{"formula": "ScPt5Si", "sg": "#123", "xc": "r2SCAN with the RPA's correction", "mean formation energy of a set of vacancies (RPA-corrected) [eV]": 1.95}